Calculated properties

formula  symmetry  case  method  remark  result
RbKAgP  P21/m  neutral P vacancy, 32-atom cell  HSE  -  calculated largest energy gap near the Fermi level 1.252 eV; calculated HOMO-LUMO gap 0.000 eV
PdNi2(10-10) surface  P-3m1, No. 164  thickness t = 4.5 Å  HSE  -  calculated band gap Eg 0.0 eV
YNi5B2  Immm, No. 71  neutral boron vacancy (VB), 32-atom simulation cell  r²SCAN  -  density of electronic states g(E) within roughly 0.4 eV on either side of the Fermi level 0.558 states/eV per atom
HfZrCN  I-4m2, No. 119  -  HSE  -  density of electronic states g(E) within roughly 0.2 eV on either side of the Fermi level 0.192 states/eV per atom
Ag7Cu3(101) surface  P4/mmm, No. 123  thickness t = 8.5 Å  GGA-PBEsol  -  density of electronic states g(E) within roughly 0.2 eV on either side of the Fermi level 0.330 states/eV per atom
Li3AsSSe3  Cm  -  HSE  -  harmonic mean of the directional hole effective masses 1.123 m_e
Mg3Cu2Zn2P4  P-3m1  neutral Zn vacancy, 33-atom cell, from the pure elements  GGA-PBEsol  -  formation energy E_f 0.7 eV
HgTlInPbBr4  Cm, No. 8  -  MS2  -  CBM effective mass 0.36 m_e
ScTa2Ru(100) surface  Immm, No. 71  thickness t = 9.5 Å  HSE  doubtful: it includes the strain energy of another functional's geometry  surface formation energy 2.7 J m-2
Pd5InGe  P4/mmm, No. 123  zinc-for-palladium substitution (ZnPd) (12-fold site), 1 in every 20 substituted  r2SCAN-L  -  density of electronic states g(E) within roughly 0.4 eV on either side of the Fermi level 0.241 states/eV per atom
InGa2Al2P5(010) surface  Cm, No. 8  thickness t = 5.9 Å  HSE  -  ionization energy 6.0 eV
MoWGa4Sb2O16  Immm  -  N12  doubtful: it includes the strain energy of another functional's geometry  ΔE_mix vs. Cmmm MoGa2SbO8 and Cmmm WGa2SbO8 -0.036 meV per atom